crystal & symmetry & theory & result \\
\hline
In4Pt2PdBa & R-3m & r2SCAN meta-GGA & mean Ba Bader volume 30.5 Å^3; mean Pd Bader volume 17.7 Å^3; mean Pt Bader volume 26.3 Å^3; mean In Bader volume 21.6 Å^3 \\
Mg(HF2)2 & Fddd & r2SCAN meta-GGA & mean Mg Bader volume 4.7 Å^3; mean H Bader volume 0.8 Å^3; mean F Bader volume 12.9 Å^3 \\
NiSeO2 & P1 & r2SCAN+U & mean Ni Bader volume 11.4 Å^3; mean Se Bader volume 20.2 Å^3; mean O Bader volume 13.5 Å^3 \\
Pd4TiZr2As4 & Pm & r2SCAN meta-GGA & mean Zr Bader volume 13.9 Å^3; mean Ti Bader volume 10.8 Å^3; mean Pd Bader volume 18.1 Å^3; mean As Bader volume 20.8 Å^3 \\
Cs2RbAgCl5 & Cmc21 & r2SCAN+rVV10 & mean Cs Bader volume 37.3 Å^3; mean Rb Bader volume 28.8 Å^3; mean Ag Bader volume 16.4 Å^3; mean Cl Bader volume 32.7 Å^3 \\
InAu6Hf & C2/m & r2SCAN meta-GGA & mean Hf Bader volume 12.7 Å^3; mean Au Bader volume 19.5 Å^3; mean In Bader volume 15.8 Å^3 \\
Y2Au4InGa3 & P-4m2 & r2SCAN meta-GGA & mean Y Bader volume 16.9 Å^3; mean Au Bader volume 25.6 Å^3; mean In Bader volume 19.5 Å^3; mean Ga Bader volume 16.0 Å^3 \\
MnYFrSe3 & Cmcm & r2SCAN+rVV10 & mean Fr Bader volume 42.0 Å^3; mean Y Bader volume 15.1 Å^3; mean Mn Bader volume 14.3 Å^3; mean Se Bader volume 38.0 Å^3 \\
ZrNaS2 & R-3m & r2SCAN meta-GGA & mean Na Bader volume 8.8 Å^3; mean Zr Bader volume 13.4 Å^3; mean S Bader volume 28.5 Å^3 \\
ZnRh3W2 & P4/mmm & r2SCAN meta-GGA & mean W Bader volume 13.8 Å^3; mean Rh Bader volume 15.5 Å^3; mean Zn Bader volume 11.0 Å^3 \\
V2MnSrNa2O8 & P21/c & r2SCAN+U & mean Na Bader volume 8.5 Å^3; mean Sr Bader volume 16.9 Å^3; mean Mn Bader volume 9.6 Å^3; mean V Bader volume 7.4 Å^3; mean O Bader volume 15.7 Å^3 \\
SnIn2Zn & P4/mmm & r2SCAN meta-GGA & mean Zn Bader volume 18.4 Å^3; mean In Bader volume 24.0 Å^3; mean Sn Bader volume 27.9 Å^3 \\
Ru4SrB4 & P42/n & r2SCAN meta-GGA & mean Sr Bader volume 16.4 Å^3; mean Ru Bader volume 15.5 Å^3; mean B Bader volume 8.9 Å^3 \\
InBi4S7 & Cm & r2SCAN+rVV10 & mean Bi Bader volume 22.9 Å^3; mean In Bader volume 16.3 Å^3; mean S Bader volume 27.0 Å^3 \\
BaNi2Zn & R-3m & r2SCAN meta-GGA & mean Ba Bader volume 29.1 Å^3; mean Ni Bader volume 17.6 Å^3; mean Zn Bader volume 18.1 Å^3 \\
Pt2PuSi2 & P4/nmm & r2SCAN meta-GGA & mean Pu Bader volume 19.6 Å^3; mean Pt Bader volume 22.5 Å^3; mean Si Bader volume 11.4 Å^3 \\
Ta2BiO6F & Imma & r2SCAN meta-GGA & mean Bi Bader volume 17.3 Å^3; mean Ta Bader volume 9.0 Å^3; mean O Bader volume 14.5 Å^3; mean F Bader volume 17.4 Å^3 \\
Sn3Al2Ca3 & Pnma & r2SCAN meta-GGA & mean Ca Bader volume 15.5 Å^3; mean Al Bader volume 16.6 Å^3; mean Sn Bader volume 45.1 Å^3 \\
Np3CsO9 & P-1 & r2SCAN+U & mean Cs Bader volume 38.4 Å^3; mean Np Bader volume 14.7 Å^3; mean O Bader volume 16.5 Å^3 \\
Na3GaP2O8 & P-1 & r2SCAN meta-GGA & mean Na Bader volume 8.8 Å^3; mean Ga Bader volume 7.7 Å^3; mean P Bader volume 2.8 Å^3; mean O Bader volume 16.2 Å^3 \\
CsCm(SeO4)2 & P-3 & r2SCAN meta-GGA & mean Cs Bader volume 37.8 Å^3; mean Bader volume per curium atom 18.0 Å^3; mean Se Bader volume 8.6 Å^3; mean O Bader volume 18.8 Å^3 \\
VBi3O7 & P-1 & r2SCAN meta-GGA & mean Bi Bader volume 19.6 Å^3; mean V Bader volume 7.5 Å^3; mean O Bader volume 15.1 Å^3 \\
MgPtAu2O4 & P2/m & r2SCAN meta-GGA & mean Mg Bader volume 4.6 Å^3; mean Pt Bader volume 12.7 Å^3; mean Au Bader volume 20.0 Å^3; mean O Bader volume 11.2 Å^3 \\
CrMn2Te6 & P-31m & r2SCAN+rVV10 & mean Mn Bader volume 12.3 Å^3; mean Cr Bader volume 12.1 Å^3; mean Te Bader volume 33.5 Å^3 \\
La3PN & P21/m & r2SCAN+rVV10 & mean La Bader volume 32.5 Å^3; mean P Bader volume 33.7 Å^3; mean N Bader volume 19.7 Å^3 \\
LaNiTeO6 & C2 & r2SCAN+U & mean La Bader volume 19.2 Å^3; mean Ni Bader volume 7.6 Å^3; mean Te Bader volume 8.5 Å^3; mean O Bader volume 13.9 Å^3 \\
Ni5SnGe & P4/mmm & r2SCAN meta-GGA & mean Ni Bader volume 12.2 Å^3; mean Sn Bader volume 15.1 Å^3; mean Ge Bader volume 13.6 Å^3 \\
TiTaPd2 & P4/mmm & r2SCAN meta-GGA & mean Ti Bader volume 10.8 Å^3; mean Ta Bader volume 14.7 Å^3; mean Pd Bader volume 18.7 Å^3 \\
RhPS & Pca21 & r2SCAN meta-GGA & mean Rh Bader volume 14.6 Å^3; mean P Bader volume 14.0 Å^3; mean S Bader volume 16.9 Å^3 \\
KBa3TaO6 & R-3c & r2SCAN meta-GGA & mean K Bader volume 17.8 Å^3; mean Ba Bader volume 24.6 Å^3; mean Ta Bader volume 9.0 Å^3; mean O Bader volume 15.1 Å^3 \\
RbOH & P21/m & r2SCAN meta-GGA & mean Rb Bader volume 26.7 Å^3; mean O Bader volume 20.2 Å^3; mean H Bader volume 3.4 Å^3 \\
C3H8AgN5S3 & C2/c & r2SCAN+rVV10 & mean Ag Bader volume 21.7 Å^3; mean C Bader volume 7.8 Å^3; mean N Bader volume 17.3 Å^3; mean H Bader volume 3.0 Å^3; mean S Bader volume 26.1 Å^3 \\